## K2CrCl5·H2O (Pnma)
r2SCAN+U results
electron effective mass along the b axis: 2.4 mₑ
a-axis electron effective mass: 20 mₑ
electron effective mass along the c axis: 42 mₑ

## BaGa2MgPd2 (P-3m1)
r2SCAN results
interband contribution to ε_2 at 0.5 eV: 23
interband contribution to ε_2 at 0.75 eV: 27
interband contribution to ε_2 at 1 eV: 30
interband contribution to ε_2 at 1.25 eV: 20
interband contribution to ε_2 at 1.5 eV: 15
interband contribution to ε_2 at 2 eV: 16

## Ba4MoO12Pu3 (Im-3m)
r2SCAN results
ΔE_hull: 66 meV atom⁻¹
cohesive energy E_c: 5.98 eV atom⁻¹
crystallographic density D_x: 8.09 g/cm³
DFT+SOC formation energy: -3.123 eV atom⁻¹

## Pd3Pt2Sb2 (C2/m)
r2SCAN results
DOS at E_F with SOC: 0.41 per eV per atom

## Br6GaIn2Y (R3)
HSE06 results
calculated E_g (direct): 3.58 eV
calculated band gap with SOC: 3.51 eV

## La2Cu4ZnGe3 (P-4m2)
r2SCAN results
interband contribution to ε_2 at 3 eV: 12
interband contribution to ε_2 at 5 eV: 8.3

## Au3Ba2PtSn4 (P-4m2)
r2SCAN results
lightness (L*): 79
colour parameter a*: 1
b* value: 9
CIE 1976 a,b chroma: 9

## LaMgY (I4mm)
r2SCAN results
net spin moment: 0.24 Bohr magnetons per atom